r²SCAN+rVV10 run on Si(100)-(2×1), with one NH2 and one H on each dimer, and every NH2 on the same side of the row, etch step (*Si)2(*SiH)Si(NH2) + HF(g) → (*Si)(*SiH)SiF(NH2) + *SiH (HF breaking the Si-Si back bond), 1.18 nm² cell finished: difference in outward supercell dipole between the transition state and the starting surface (TS minus surface) = 0.08 e Å, Hirshfeld partial charge on the reacting fluorine in the transition state = -0.22 e, Hirshfeld partial charge on the reacting hydrogen in the transition state = 0.00 e